Relaxed structures from a DFT study of the ligand transfer O* + POCl3 → O-POCl2* + Cl*, which hands Cl to a top Mo atom (originally bonded to 6 O) on bare α-MoO3(010)

They can include metastable forms and reference structures, such as a clean host or a free molecule. Learned potentials proposed many of the starting structures, and made any amorphous part.

A slab (Cl3Mo18O55P), relaxed in r2SCAN+rVV10 with the first 27 atoms held:
77
Lattice="11.0355 0 0 0 11.7096 0 0 0 25" pbc="T T F"
O 2.753 3.767 6
O 6.432 3.767 6
O 10.111 3.767 6
O 2.753 7.671 6
O 6.432 7.671 6
O 10.111 7.671 6
O 2.753 11.574 6
O 6.432 11.574 6
O 10.111 11.574 6
Mo 2.754 3.602 7.657
Mo 6.432 3.602 7.657
Mo 10.111 3.602 7.657
Mo 2.754 7.505 7.657
Mo 6.432 7.505 7.657
Mo 10.111 7.505 7.657
Mo 2.754 11.409 7.657
Mo 6.432 11.409 7.657
Mo 10.111 11.409 7.657
O 2.754 1.868 7.876
O 6.432 1.868 7.876
O 10.111 1.868 7.876
O 2.754 5.771 7.876
O 6.432 5.771 7.876
O 10.111 5.771 7.876
O 2.754 9.674 7.876
O 6.432 9.674 7.876
O 10.111 9.674 7.876
O 0.914 3.898 8.175
O 4.594 3.898 8.178
O 8.271 3.896 8.181
O 0.918 7.804 8.192
O 4.589 7.801 8.188
O 8.271 7.799 8.172
O 0.918 11.694 8.187
O 4.589 11.696 8.185
O 8.272 11.702 8.176
O 2.755 3.885 10.032
O 6.433 3.887 10.042
O 10.108 3.887 10.04
O 6.437 7.792 10.022
O 10.105 7.789 10.015
O 6.438 11.7 10.025
O 10.107 11.704 10.027
O 2.754 7.805 10.075
O 2.751 11.692 10.102
O 0.919 2.018 10.252
O 4.588 2.012 10.274
O 8.27 2.018 10.313
O 0.916 5.907 10.285
O 4.591 5.912 10.305
O 8.27 5.917 10.303
O 8.273 9.823 10.298
O 0.884 9.826 10.378
O 4.614 9.827 10.35
Mo 0.916 4.178 10.546
Mo 8.274 8.089 10.547
Mo 0.907 0.296 10.573
Mo 4.603 0.286 10.576
Mo 8.272 0.283 10.553
Mo 4.593 4.179 10.552
Mo 8.272 4.184 10.56
Mo 0.907 8.085 10.565
Mo 4.602 8.09 10.572
O 8.272 0.123 12.213
O 4.711 0.21 12.236
O 0.809 0.252 12.236
O 0.922 4.028 12.208
O 4.585 4.023 12.213
O 8.272 4.043 12.221
O 0.822 7.839 12.21
O 4.687 7.886 12.222
O 8.281 7.941 12.208
O 2.712 9.914 12.775
P 2.455 10.051 14.204
Cl 0.551 9.791 14.745
Cl 2.931 0.126 14.96
Cl 3.466 8.749 15.33

A slab (Cl3Mo18O55P), relaxed in r2SCAN+rVV10 with the first 27 atoms held:
77
Lattice="11.0355 0 0 0 11.7096 0 0 0 25" pbc="T T F"
O 2.753 3.767 6
O 6.432 3.767 6
O 10.111 3.767 6
O 2.753 7.671 6
O 6.432 7.671 6
O 10.111 7.671 6
O 2.753 11.574 6
O 6.432 11.574 6
O 10.111 11.574 6
Mo 2.754 3.602 7.657
Mo 6.432 3.602 7.657
Mo 10.111 3.602 7.657
Mo 2.754 7.505 7.657
Mo 6.432 7.505 7.657
Mo 10.111 7.505 7.657
Mo 2.754 11.409 7.657
Mo 6.432 11.409 7.657
Mo 10.111 11.409 7.657
O 2.754 1.868 7.876
O 6.432 1.868 7.876
O 10.111 1.868 7.876
O 2.754 5.771 7.876
O 6.432 5.771 7.876
O 10.111 5.771 7.876
O 2.754 9.674 7.876
O 6.432 9.674 7.876
O 10.111 9.674 7.876
O 0.914 3.894 8.18
O 4.594 3.895 8.181
O 8.272 3.894 8.185
O 0.915 7.798 8.18
O 4.593 7.798 8.182
O 8.271 7.797 8.18
O 0.913 11.703 8.183
O 4.592 11.702 8.176
O 8.273 11.703 8.181
O 2.753 3.891 10.048
O 6.435 3.889 10.048
O 10.111 3.89 10.047
O 2.753 7.791 10.047
O 6.434 7.791 10.048
O 10.11 7.792 10.041
O 2.755 11.698 10.037
O 6.43 11.697 10.028
O 10.109 11.696 10.049
O 0.912 2.018 10.32
O 4.593 2.017 10.311
O 8.273 2.014 10.322
O 0.913 5.92 10.306
O 4.594 5.917 10.31
O 8.272 5.918 10.316
O 0.914 9.82 10.302
O 4.593 9.821 10.308
O 8.271 9.82 10.295
Mo 0.916 0.281 10.556
Mo 4.593 0.282 10.56
Mo 8.266 0.277 10.556
Mo 0.916 4.187 10.567
Mo 4.594 4.183 10.567
Mo 8.273 4.184 10.565
Mo 0.914 8.087 10.562
Mo 4.593 8.087 10.564
Mo 8.273 8.089 10.561
O 0.927 0.117 12.213
O 4.604 0.13 12.217
O 8.229 0.109 12.214
O 4.596 4.041 12.226
O 8.281 4.037 12.227
O 0.916 4.053 12.227
O 0.904 7.947 12.222
O 4.594 7.942 12.223
O 8.283 7.956 12.223
Cl 10.015 2.015 14.177
Cl 10.166 10.595 14.637
O 1.361 0.687 15.248
P 10.947 0.617 15.278
Cl 10.135 0.849 17.094

A slab (Cl3Mo18O55P), relaxed in r2SCAN+rVV10 with the first 27 atoms held:
77
Lattice="11.0355 0 0 0 11.7096 0 0 0 25" pbc="T T F"
O 2.753 3.767 6
O 6.432 3.767 6
O 10.111 3.767 6
O 2.753 7.671 6
O 6.432 7.671 6
O 10.111 7.671 6
O 2.753 11.574 6
O 6.432 11.574 6
O 10.111 11.574 6
Mo 2.754 3.602 7.657
Mo 6.432 3.602 7.657
Mo 10.111 3.602 7.657
Mo 2.754 7.505 7.657
Mo 6.432 7.505 7.657
Mo 10.111 7.505 7.657
Mo 2.754 11.409 7.657
Mo 6.432 11.409 7.657
Mo 10.111 11.409 7.657
O 2.754 1.868 7.876
O 6.432 1.868 7.876
O 10.111 1.868 7.876
O 2.754 5.771 7.876
O 6.432 5.771 7.876
O 10.111 5.771 7.876
O 2.754 9.674 7.876
O 6.432 9.674 7.876
O 10.111 9.674 7.876
O 0.917 3.888 8.183
O 4.59 3.89 8.183
O 8.271 3.896 8.179
O 0.914 7.801 8.175
O 4.594 7.8 8.178
O 8.271 7.799 8.181
O 0.919 11.706 8.194
O 4.588 11.704 8.191
O 8.272 11.702 8.168
O 6.436 3.894 10.035
O 10.109 3.897 10.033
O 2.755 7.79 10.034
O 6.433 7.789 10.043
O 10.108 7.79 10.041
O 6.44 11.696 10.009
O 10.103 11.693 10.008
O 2.753 3.883 10.095
O 2.752 11.705 10.093
O 8.273 2.017 10.299
O 0.919 5.923 10.254
O 4.588 5.915 10.281
O 8.271 5.921 10.314
O 0.914 9.811 10.286
O 4.593 9.815 10.298
O 8.27 9.819 10.3
O 0.885 2.018 10.376
O 4.615 2.02 10.351
Mo 8.272 0.283 10.543
Mo 0.915 8.082 10.548
Mo 0.901 0.278 10.567
Mo 4.605 0.283 10.568
Mo 0.909 4.2 10.575
Mo 4.6 4.188 10.582
Mo 8.272 4.186 10.556
Mo 4.592 8.083 10.553
Mo 8.271 8.088 10.56
O 0.786 0.038 12.214
O 4.728 0.075 12.216
O 8.275 0.131 12.204
O 8.277 4.029 12.217
O 4.681 4.11 12.243
O 0.833 4.154 12.237
O 0.921 7.933 12.21
O 4.585 7.934 12.215
O 8.272 7.948 12.221
O 2.717 2.043 12.764
P 2.476 1.88 14.193
Cl 0.588 2.178 14.767
Cl 2.914 0.068 14.904
Cl 3.538 3.129 15.331

A slab (Cl3Mo18O55P), relaxed in r2SCAN+rVV10 with the first 27 atoms held:
77
Lattice="11.0355 0 0 0 11.7096 0 0 0 25" pbc="T T F"
O 2.753 3.767 6
O 6.432 3.767 6
O 10.111 3.767 6
O 2.753 7.671 6
O 6.432 7.671 6
O 10.111 7.671 6
O 2.753 11.574 6
O 6.432 11.574 6
O 10.111 11.574 6
Mo 2.754 3.602 7.657
Mo 6.432 3.602 7.657
Mo 10.111 3.602 7.657
Mo 2.754 7.505 7.657
Mo 6.432 7.505 7.657
Mo 10.111 7.505 7.657
Mo 2.754 11.409 7.657
Mo 6.432 11.409 7.657
Mo 10.111 11.409 7.657
O 2.754 1.868 7.876
O 6.432 1.868 7.876
O 10.111 1.868 7.876
O 2.754 5.771 7.876
O 6.432 5.771 7.876
O 10.111 5.771 7.876
O 2.754 9.674 7.876
O 6.432 9.674 7.876
O 10.111 9.674 7.876
O 0.927 11.696 8.149
O 0.914 3.898 8.205
O 4.586 3.892 8.187
O 8.267 3.899 8.166
O 0.913 7.799 8.195
O 4.589 7.792 8.179
O 8.273 7.798 8.189
O 4.591 11.702 8.2
O 8.274 11.7 8.163
O 2.721 3.84 10.045
O 10.112 3.917 10
O 2.743 7.821 10.039
O 6.418 7.772 10.026
O 6.475 11.702 9.963
O 10.126 11.695 10.016
O 6.414 3.901 10.058
O 10.122 7.828 10.05
O 2.753 11.678 10.11
O 0.753 1.872 10.253
O 4.603 1.998 10.337
O 8.283 2.054 10.256
O 4.542 5.899 10.31
O 8.274 5.907 10.277
O 4.596 9.819 10.303
O 0.943 9.904 10.327
O 0.927 5.96 10.385
O 8.25 9.809 10.355
Mo 8.364 0.311 10.518
Mo 0.896 4.227 10.518
Mo 4.706 0.261 10.567
Mo 4.573 4.166 10.571
Mo 8.263 4.173 10.552
Mo 4.592 8.083 10.555
Mo 8.26 8.075 10.554
Mo 0.915 8.155 10.553
Mo 1.04 0.279 10.806
O 4.917 0.068 12.206
O 8.306 0.198 12.18
O 0.848 3.957 12.163
O 4.571 4.033 12.23
O 8.296 4.044 12.213
O 4.604 7.933 12.213
O 8.222 7.862 12.207
O 0.913 8.006 12.21
O 0.011 11.356 12.319
Cl 2.239 1.211 12.56
P 0.17 10.972 13.851
Cl 9.679 9.712 14.108
O 1.455 10.431 14.259
Cl 10.621 0.923 14.802

A slab (Cl3Mo18O55P), relaxed in r2SCAN+rVV10 with the first 27 atoms held:
77
Lattice="11.0355 0 0 0 11.7096 0 0 0 25" pbc="T T F"
O 2.753 3.767 6
O 6.432 3.767 6
O 10.111 3.767 6
O 2.753 7.671 6
O 6.432 7.671 6
O 10.111 7.671 6
O 2.753 11.574 6
O 6.432 11.574 6
O 10.111 11.574 6
Mo 2.754 3.602 7.657
Mo 6.432 3.602 7.657
Mo 10.111 3.602 7.657
Mo 2.754 7.505 7.657
Mo 6.432 7.505 7.657
Mo 10.111 7.505 7.657
Mo 2.754 11.409 7.657
Mo 6.432 11.409 7.657
Mo 10.111 11.409 7.657
O 2.754 1.868 7.876
O 6.432 1.868 7.876
O 10.111 1.868 7.876
O 2.754 5.771 7.876
O 6.432 5.771 7.876
O 10.111 5.771 7.876
O 2.754 9.674 7.876
O 6.432 9.674 7.876
O 10.111 9.674 7.876
O 0.928 11.697 8.142
O 0.914 3.896 8.208
O 4.586 3.891 8.187
O 8.267 3.9 8.168
O 0.913 7.798 8.194
O 4.59 7.793 8.179
O 8.273 7.796 8.185
O 4.59 11.703 8.207
O 8.272 11.7 8.162
O 2.722 3.84 10.043
O 10.112 3.915 10
O 2.747 7.815 10.025
O 6.417 7.776 10.036
O 6.474 11.703 9.974
O 10.13 11.698 10.015
O 6.413 3.9 10.058
O 10.123 7.827 10.058
O 2.746 11.685 10.129
O 0.757 1.868 10.27
O 4.599 1.997 10.339
O 8.281 2.05 10.251
O 4.543 5.9 10.313
O 8.273 5.908 10.294
O 4.589 9.821 10.299
O 0.951 9.898 10.3
O 0.928 5.957 10.382
O 8.251 9.817 10.351
Mo 8.367 0.308 10.521
Mo 0.897 4.225 10.516
Mo 0.918 8.153 10.542
Mo 4.705 0.261 10.566
Mo 4.573 4.167 10.571
Mo 8.264 4.173 10.554
Mo 4.592 8.085 10.552
Mo 8.264 8.083 10.573
Mo 1.036 0.271 10.817
O 4.88 0.068 12.21
O 8.317 0.204 12.183
O 0.852 3.957 12.163
O 4.569 4.032 12.23
O 8.296 4.028 12.213
O 4.58 7.94 12.212
O 8.219 7.885 12.22
O 0.943 8.013 12.2
O 0.031 11.269 12.303
Cl 2.183 1.194 12.608
O 9.763 9.755 13.846
P 10.787 10.784 13.771
Cl 1.522 10.205 14.508
Cl 10.373 0.762 14.758

A slab (Cl3Mo18O55P), relaxed in r2SCAN+rVV10 with the first 27 atoms held:
77
Lattice="11.0355 0 0 0 11.7096 0 0 0 25" pbc="T T F"
O 2.753 3.767 6
O 6.432 3.767 6
O 10.111 3.767 6
O 2.753 7.671 6
O 6.432 7.671 6
O 10.111 7.671 6
O 2.753 11.574 6
O 6.432 11.574 6
O 10.111 11.574 6
Mo 2.754 3.602 7.657
Mo 6.432 3.602 7.657
Mo 10.111 3.602 7.657
Mo 2.754 7.505 7.657
Mo 6.432 7.505 7.657
Mo 10.111 7.505 7.657
Mo 2.754 11.409 7.657
Mo 6.432 11.409 7.657
Mo 10.111 11.409 7.657
O 2.754 1.868 7.876
O 6.432 1.868 7.876
O 10.111 1.868 7.876
O 2.754 5.771 7.876
O 6.432 5.771 7.876
O 10.111 5.771 7.876
O 2.754 9.674 7.876
O 6.432 9.674 7.876
O 10.111 9.674 7.876
O 0.9 11.697 8.145
O 0.914 3.896 8.208
O 4.597 3.9 8.167
O 8.278 3.891 8.186
O 0.916 7.798 8.193
O 4.592 7.797 8.188
O 8.274 7.793 8.178
O 4.592 11.7 8.161
O 8.274 11.703 8.205
O 10.141 3.84 10.042
O 2.754 3.914 9.999
O 6.447 7.777 10.033
O 10.117 7.814 10.025
O 2.734 11.699 10.012
O 6.391 11.702 9.973
O 6.452 3.9 10.056
O 2.741 7.826 10.05
O 10.118 11.685 10.125
O 1.071 1.871 10.265
O 4.584 2.049 10.252
O 8.265 1.996 10.338
O 4.592 5.908 10.29
O 8.32 5.901 10.312
O 4.612 9.818 10.348
O 8.276 9.821 10.298
O 0.878 9.897 10.3
O 0.901 5.956 10.378
Mo 4.498 0.307 10.52
Mo 0.932 4.223 10.513
Mo 0.911 8.152 10.54
Mo 8.16 0.261 10.565
Mo 4.601 4.173 10.553
Mo 8.291 4.167 10.569
Mo 4.6 8.083 10.565
Mo 8.272 8.085 10.551
Mo 0.794 0.273 10.81
O 7.984 0.067 12.209
O 4.547 0.202 12.182
O 0.977 3.956 12.16
O 4.568 4.032 12.212
O 8.295 4.032 12.229
O 4.642 7.883 12.213
O 8.283 7.94 12.211
O 0.891 8.009 12.198
O 1.798 11.276 12.298
Cl 10.68 1.197 12.601
O 3.094 9.751 13.839
P 2.072 10.782 13.765
Cl 0.297 10.201 14.491
Cl 2.483 0.754 14.762
